First-principles data

We ran RPBE ΔSCF on r²SCAN+rVV10 geometries on an O atom (in CO; bonded to C) of reacted CoCp(CO)2 (split into C6H5CoO (on W) and CO (on W)) on pristine tungsten (110) substrate (surface coverage 0.88 nm⁻²) (remark: its lab check passed, but had no case like this; other products may be lower) and found that its O 1s BE (vs. E_F, one-point calibration to experiment) is 531.10 eV. We ran ωB97M(2)//PBE0-D3(BJ) on the gas-phase reaction AlF2Cl → AlF2 + Cl (remark: not checked against measurements) and found that its ΔH_diss(298 K) of the bond is 477.9 kJ/mol.